Au₅Zn₄Ge (P4/mmm), (101)-oriented surface, 12.5 Å slab
functional: r²SCAN
computed band gap: 0.00 eV

MgY₂Ag₅ (I4/mmm), Gd replacing Y (Gd_{Y}), sublattice concentration 1/8
functional: MACE-MPA-0 (machine-learned potential)
substitution energy: 0.09 eV

MgCdZn₂O₄ (I4̄m2), Hg replacing Cd (Hg_{Cd}), sublattice concentration 1/5
functional: TPSSh
computed widest gap near the Fermi level: 0.717 eV
computed gap between filled and empty levels: 0.717 eV

Sn₃Ge₇ (Imm2), neutral Ge monovacancy (V_{Ge}) (site 3 of 7), 30-site supercell
functional: GGA-PBEsol
density of states within about 0.4 eV of the Fermi level: 0.269 states/eV per atom

TiTaMoIr (F4̄3m)
functional: GGA-PBEsol
volume: 15.4 Å³/atom

CaTaGe (P4/nmm), (101)-oriented surface, 3.6 Å slab
functional: DFT-LDA
remark: doubtful: it includes the strain energy of another functional's geometry
surface energy: 1.78 J/m2

2H-AgAlO₂, Pt replacing Ag (Pt_{Ag}), sublattice concentration 1/8
functional: r²SCAN+rVV10
remark: doubtful
net spin moment of the cell: 0.245 μB
largest spin moment on one atom: 0.101 μB

Sc2PAs (R-3m), neutral Li interstitial, 28-atom cell
functional: r²SCAN
largest shift of a host atom: 0.184 Å

Na₃ErCl₆ (P2₁/c), (010)-oriented surface, 3.6 Å slab
functional: GGA-PBEsol
largest spin moment on one atom: 2.727 μB

YScPd₂ (P4/mmm), (110)-oriented surface, 9.5 Å slab
functional: HSE
remark: doubtful: it includes the strain energy of another functional's geometry
surface energy: 1.07 J/m2

Au₅Ag (Cmmm), Pd replacing Ag (Pd_{Ag}), sublattice concentration 1/6
functional: HSE
substitution energy: -0.30 eV

Mo₄TeSe₂S₅, 2D sheet
functional: DFT-LDA
remark: doubtful
electron affinity: 4.11 eV